Compound, Space group, Case, Theory, Remark, Result
H-covered InP(001)-2×2, -, "neutral C atom on P's site, one H on each dimer, 1.39 nm² cell", RPBE//r2SCAN+rVV10, r2SCAN+rVV10 missed its lab check; a carrier lies partly on the slab's underside, segregation energy from the ninth atomic layer to the top atomic layer (a covered site) (negative if favourable) -0.78 eV; segregation energy from the ninth atomic layer to the top atomic layer (a threefold site next to one anion) (negative if favourable) -0.12 eV; segregation energy from the ninth atomic layer to the third atomic layer (negative if favourable) -0.38 eV; segregation energy from the ninth atomic layer to the fifth atomic layer (negative if favourable) -0.13 eV; segregation energy from the ninth atomic layer to the seventh atomic layer (negative if favourable) -0.09 eV
initially bare TiN(100) with 11.2 N per 100 Å² replaced by O, -, "removal of one surface atom as TiO2(g), simulation cell with a 0.71 nm² cross-section parallel to the surface", rev-vdW-DF2//r2SCAN+rVV10, not checked against measurements; an upper bound; the slab may be too thin, "lowest-energy removal cost among the sites examined, any ligands taken off the surface 8.49 eV"
"transfer of an N,N'-diisopropylacetamidinato ligand from Al(iPr-amd)(C2H5)* to the Al/Co-terminated CoAl(110) surface, leaving Al(C2H5)*", -, "iPr-amd: N,N'-diisopropylacetamidinate", rev-vdW-DF2, this method puts whole depositions too far uphill, reaction energy with each species adsorbed separately -0.10 eV
CHNH2* → CNH2* + H* on the Si-terminated tetragonal WSi2(112) surface, -, -, rev-vdW-DF2, not checked against measurements; the surface itself rearranges, reaction energy with each species adsorbed separately -0.10 eV
ordered Hf0.5Zr0.5O2, Pc, "Ta hopping between interstitial positions, an ordered alloy, path: the lowest for long-range travel along one line, charge +2", DFT (r2SCAN), a rival form or path lies close; the supercell may bias an open shell's anisotropy; not checked against measurements, "migration barrier at a hydrostatic volumetric strain of -1.5% 2.636 eV; migration barrier at a hydrostatic volumetric strain of +1.5% 2.486 eV; migration energy at -2% biaxial strain in the (001) plane 2.627 eV; diffusion barrier under uniaxial [100] loading, strain -1% 2.665 eV; diffusion barrier under uniaxial [100] loading, strain +1% 2.477 eV"
amorphous indium zinc oxide with an atomic In:Zn ratio of 5:1, -, "Zn atom (bonded to 5 O; 2.90 Å from the defect) at interstitial H (charge -1; as H on metal; nearest metals In at 1.9 Å, In at 1.9 Å, Zn at 2.8 Å, Zn at 2.9 Å and In at 3.1 Å)", DFT (r2SCAN), "not checked against measurements; a learned potential made the glass; usually not the lowest form at this charge; includes a lasting rearrangement of the glass; without the cell's charged background, about 0.2 eV higher per unit of positive charge; with the core hole its sign may differ", initial-state chemical shift of the Zn 1s binding energy from its mean in the defect-free film 0.11 eV; initial-state Zn 1s core-level binding energy shift relative to the same atom in the defect-free structure 0.17 eV
gaseous CoCp(CO)(NCMe), -, NCMe: acetonitrile, ωB97M-V//PBE0-D3(BJ), a ground state's spin is unsure, S–T gap (positive when the singlet is lower) 1.8 kJ/mol
"butanal adsorbed on Si(100)-(2×1), with one H on each dimer atom", -, "coverage 0.85 per nm², reacted: C4H9O (with H from the surface, on Si)", HSE06-D3//r2SCAN+rVV10, not checked against measurements; other products may be lower, reactive adsorption energy from the gas (negative if exothermic) -1.96 eV
"thermal ALD of NiSi on Ni/Si-terminated NiSi(111) from NiCp2, then Si2H6", -, "doses: 10 Pa for 2 s then 100 Pa for 10 s, with 5 s purges", a mean-field microkinetic model on RPBE//rev-vdW-DF2 (worse than guessing on published processes), "this model missed its lab check; the model has no sink for the precursor's carbon, so any that stays limits growth; no growth of NiSi; that may be false, as this functional puts deposition too far uphill", net per-cycle Ni growth at 100 °C 0.00 atoms/nm²; net per-cycle Si growth at 100 °C 0.00 atoms/nm²; net per-cycle Ni growth at 400 °C 0.00 atoms/nm²; net per-cycle Si growth at 400 °C 0.00 atoms/nm²
initially unpassivated aluminum (100) surface with chlorine adsorbed to an areal density of 9.4 atoms/nm², -, simulation cell with a 1.27 nm² cross-section parallel to the surface, RPBE//r2SCAN+rVV10, "a rebuilt layer, which a real surface needn't reach; r2SCAN+rVV10 missed its lab check on level shifts", work function (WF) 5.43 eV; shift in work function (ΔΦ) caused by the surface modification 1.19 eV
amorphous In-Ga-Zn-O (In:Ga:Zn = 2:1:1), -, "O atom (bonded to 3 In and 1 Zn; 2.94 Å from the defect) at an O vacancy holding one H (charge -1; as H on metal; the missing O was bonded to 1 In, 1 Ga and 2 Zn; nearest metals In at 1.8 Å, Zn at 2.0 Å, Zn at 2.3 Å, Ga at 2.7 Å and Ga at 3.5 Å)", HSE06 on r2SCAN geometries, "such values missed their lab check; a learned potential made the glass; it may ionize in a larger cell; metals trap two of the electrons, and in HSE06 such forms are almost never as stable as charge +1", ¹⁷O C_Q -2.34 MHz
ZrSiO4 in non-crystalline form, -, "reaction Si-O + H2O → Si-OH + H-O of one molecule with one Si-O bond, min. found across such bonds", r2SCAN on r2SCAN+rVV10 geometries, "barely checked against measurements; a learned potential made the glass; probably about 0.2 eV too low, to judge by coupled cluster on molecules; the search is unsure in glasses with a metal", saddle-point energy (isolated molecule + pristine glass taken as zero) 0.18 eV
bare Ru(0001), -, "reaction Ta(NMe2)5 → C10H29N5Ta* + H* (by C-H scission; Ta(NMe2)5 = pentakis(dimethylamido)tantalum) at a full inhibitor layer of aniline (bound by aniline → C6H6N* + ½ H2; 1.9 per nm²), 1.57 nm² cell, gas at 10 Pa", transition-state theory on r2SCAN+rVV10, "not checked against measurements; a product has no bond to the surface, and might desorb; with estimated vibrations", log10 of the backward rate constant (s⁻¹) at 250 °C 11.9
anatase TiO2 with 1 Ti replaced by Sn in a supercell of 8 formula units, -, "stress-free, space group P-42m, the ideal anatase cell's axes a ≤ b, single domain at 0 K and fixed strain", DFT-PBEsol, the same calculation in r2SCAN+rVV10 missed its lab check, secant permittivity along b between ±1 MV/cm 60.0; induced polarization ΔP along b at E = 1 MV/cm 5.22 μC cm⁻²; stored energy density U under an electric field of 1 MV/cm along b 2.56 J/cm³
Y3Zn11, Immm, "relaxed using the r2SCAN functional, a the shortest axis and c the longest", HSE06 + Boltzmann transport with a constant relaxation time, the same calculation in r2SCAN missed its lab check on Hall coefficients for a constant mean free path; a component's sign depends on the scattering that is assumed, "ordinary low-field Hall coefficient RH for B ∥ a at 295 K (negative for electrons) 2.24 ×10⁻¹⁰ m³/C; normal Hall coefficient at 295 K (low field along b, negative for n-type conduction) -0.486 ×10⁻¹⁰ m³/C; low-field ordinary Hall coefficient RH at 295 K for B ∥ c 1.75 ×10⁻¹⁰ m³/C; 295 K ordinary Hall coeff. (low field, avg. over directions, − for electrons, + for holes) 1.17 ×10⁻¹⁰ m³/C"
O vacancy in a stack of monoclinic ZrO2(010) sandwiched between TiN(001) electrodes, -, "site in the monoclinic-phase ZrO2 film with 3 Zr bonds, 9.9 Å from the electrode's outermost plane at interface 2, 9.2×10¹³ cm⁻²", LAK, one site in one model; not checked against measurements, "E_form (EF = electrode Fermi level, μ referenced to molecular O2) 6.37 eV; scavenging energy for moving this site's O into an existing N vacancy in the electrode (negative = favourable) 1.90 eV; energy cost of taking O from this site to the nearer interface (negative = energy gain) 0.61 eV"
monoclinic ZrO2, P21/c, "Fe on Zr's site, charge +2, spin 3, about C1 symmetry, nucleus: Fe with 6 O at 1.80 to 2.21 Å, part of the defect and with the most spin", DD-PBE0 on HSE06 geometries, "transition-metal guests' couplings missed their lab check; the orbital term is left out, and may be large", isotropic ⁵⁷Fe hyperfine coupling constant A_iso -8.50 MHz; ⁵⁷Fe dipolar hyperfine parameter A_dip (A∥ = A_iso + 2A_dip) 2.33 MHz
F_O defect in amorphous InGaZnO4 with a low mass density of 5.53 g cm⁻³, -, "first shell of the O site before the defect is introduced: Ga at 1.85 Å, Zn at 1.87 and 1.97 Å", HISS, a learned potential made the glass; not checked against measurements; one site in one model, reaction energy ΔE for V_O (charge 0) + ½F2 → filled site (charge +1) with EF at the conduction band minimum (negative if favourable) -4.94 eV; reaction energy ΔE for V_O (charge +2) + ½F2 → filled site (charge +1) with EF at the conduction band minimum (negative if favourable) -5.16 eV
Ti(OMe)4 adsorbed on bare Rh(111), -, "coverage 1.01 per nm², intact", rev-vdW-DF2, -, shortest Ti-Rh bond length between adsorbate and surface 2.40 angstrom
Mo, Im-3m, "C–vacancy complex, nearest neighbors of C: 5 Mo", r2SCAN+rVV10 on rescaled r2SCAN geometries, not checked against measurements, "binding energy of interstitial carbon to the vacancy excluding ZPE (positive for attraction) 1.72 eV; energy released when the vacancy captures an interstitial C atom (positive if exothermic, with r²SCAN zero-point correction) 1.74 eV"
C3H4O4 in aqueous solution, -, "singlet, protonated at carboxyl O ×2; ligand, in any protonation state: malonate", ωB97M-V/SMD//B3LYP-D4 with 12 explicit outer waters, -, average total IAO charge on the outer-sphere water molecules 0.10 e
[PtCl(H2O)3]⁺(aq), -, "four-coordinate square planar, total spin 0", B3LYP-D4/C-PCM with no outer waters, -, highest vibrational wavenumber in the harmonic approximation 3771 cm⁻¹
boron-doped wurtzite Al0.67Sc0.33N (16.7% of cation sites), -, "(0001) film under -3% biaxial strain, one quasirandom Al24Sc16B8N48 supercell, lowest of the unconstrained polarization-reversal paths found, 48 f.u. reversed", r2SCAN+rVV10, -, transition-state volume per cation 21.64 Å3; transition-state c/a ratio 1.643; theoretical band gap Eg (at the transition state) 2.50 eV
amorphous In-Ga-Zn-O (In:Ga:Zn = 5:1:3), -, "Ga atom (bonded to 5 O; 3.87 Å from the defect) at an O vacancy holding two H (charge 0; as two H on metals; the missing O was bonded to 3 In and 1 Zn; nearest metals In at 1.9 Å, In at 2.5 Å, In at 2.5 Å, Zn at 2.6 Å and In at 3.6 Å)", DFT (r2SCAN), such values missed their lab check; a learned potential made the glass, NQCC C_Q for Ga-71 -17.9 MHz; asymmetry ηQ of the quadrupole coupling tensor 0.52